Simulation summary

compound	case	functional	remark	segregation energy from a substitutional site in bulk Cu (negative if bound) (most stable site) [eV]
Si in fcc Cu at the Σ = 11 symmetric tilt boundary, GB plane (113), rotation axis [1-10]	areal solute density 1/0.85 nm⁻²	PBEsol	the same calculation in r2SCAN missed its lab check	-0.09